Simulation summary

- TiNbFe2CoSi in Cmc21: r2SCAN shear modulus μ 104 GPa, elastic modulus 261 GPa
- Co2Zn2N in P4/mmm: PBEsol shear modulus μ 60 GPa, elastic modulus 164 GPa
- Na2Hf3N4 in R-3m: r2SCAN shear modulus μ 41 GPa, elastic modulus 106 GPa
- Zn₂PCl in I4̄2d: r2SCAN shear modulus μ 15 GPa, elastic modulus 41 GPa
- BiIn₂O₃F₃ in Pnma: r2SCAN+rVV10 shear modulus μ 39 GPa, elastic modulus 104 GPa
- PdAsP in P2₁3: r2SCAN shear modulus μ 81 GPa, elastic modulus 202 GPa
- Co₂Ni₁₃ in P1̄: r2SCAN shear modulus μ 108 GPa, elastic modulus 279 GPa
- AgIrO₃ in F4̄3m: r2SCAN shear modulus μ 68 GPa, elastic modulus 180 GPa
- Ti3CN in P3m1: r2SCAN shear modulus μ 64 GPa, elastic modulus 172 GPa
- CsBaIr4As4 in P4/mmm: r2SCAN shear modulus μ 44 GPa, elastic modulus 109 GPa
- Y₄Ir₅ in P6₃/mmc: r2SCAN shear modulus μ 43 GPa, elastic modulus 116 GPa
- Cu₂ReCl₆ in C2/c: r2SCAN shear modulus μ 9 GPa, elastic modulus 22 GPa
- La4ZrN5 in C2/m: r2SCAN shear modulus μ 78 GPa, elastic modulus 195 GPa
- Co₃SeS₅ in P2₁: r2SCAN shear modulus μ 62 GPa, elastic modulus 158 GPa
- AlTi2Se4 in C2/m: r2SCAN+rVV10 shear modulus μ 44 GPa, elastic modulus 111 GPa
- Cs₂Pr₆MgBr₂₀ in Fm3̄m: r2SCAN+rVV10 shear modulus μ 15 GPa, elastic modulus 40 GPa